DFT (r2SCAN) gives Cu2Sc5Te (I4/mcm) a reflectance (450 nm) of 37 %, a reflectance (550 nm) of 49 %, a reflectance (633 nm) of 51 % and a reflectance (650 nm) of 50 %. DFT (r2SCAN) gives AlRh2Y2 (C2/c) a reflectance (450 nm) of 49 %, a reflectance (550 nm) of 49 %, a reflectance (633 nm) of 52 % and a reflectance (650 nm) of 53 %. DFT (r2SCAN) gives Ni2Hf2Sc (P4/mbm) a reflectance (450 nm) of 47 %, a reflectance (550 nm) of 56 %, a reflectance (633 nm) of 59 % and a reflectance (650 nm) of 60 %. DFT (r2SCAN) predicts that Ta5InS8 (C2/m) has a reflectance (450 nm) of 36 %, a reflectance (550 nm) of 36 %, a reflectance (633 nm) of 38 % and a reflectance (650 nm) of 38 %.